First-principles data

We ran r2SCAN+rVV10 on triclinic C11H12ClN3O (P-1) and found that its electron effective mass m* along a direction tilted 8° from the reciprocal axis a* is 1.7 m₀ and its effective mass mn* for electrons 4° away from the c axis is 3.3 m₀.